crystal & system & theory & remark & Ir 4f7/2 XPS peak position on a Fermi-referenced binding-energy scale calibrated with one measured line [eV] & Ir 4f7/2 binding energy shift relative to the substrate peak [eV] \\
\hline
uncovered (111) face of iridium & surface Ir atom (bonded to 9 Ir, and to Cl of the adsorbate; level with the adsorbate-free surface's top heavy atom; one of 6 alike) beside reacted Cl2 (split into 2 × Cl (on Ir)), coverage 0.98 per nm² & RPBE ΔSCF on r2SCAN+rVV10 geometries & other products may be lower & 60.46 & -0.35 \\